First-principles data

At the hybrid DFT (HSE06) level, LaAsO3 (P21/c, #14) shows a theoretical bandgap of 4.98 eV. According to hybrid DFT (HSE06), Sn2CdBeAs4 (I-42m, #121) has a theoretical bandgap of 0.67 eV. According to DFT (r2SCAN), RhTc2O6 (P42/mnm) (no spin) has a theoretical bandgap of 0.00 eV. According to HSE06 with spin-orbit coupling, KNaBi2Te4 (R-3m) has a theoretical bandgap of 0.76 eV. At the r2SCAN+rVV10 level, CsBe6Si9P15 (Cm) shows a theoretical bandgap of 0.37 eV. At the HSEsol level, CuLiO (I4/mmm, #139) shows a theoretical bandgap of 2.28 eV. At the hybrid DFT (HSE06) level, NaMg6AlGe3O13(OH)F (P-1) shows a theoretical bandgap of 4.86 eV. According to PBE0, Ca16BiSi7O31F (Cm) has a theoretical bandgap of 6.16 eV.